DFT results

crystal  space group  system  theory  remark  CBM depth below vacuum [eV]
Mo<sub>3</sub>S<sub>5</sub>Se  No. 8  two-dimensional structure, 2L  DFT-LDA  doubtful  4.6